La2Ir3Si5 [Ibam, orthorhombic] by r2SCAN → mean atomic volume 18 Å³ per atom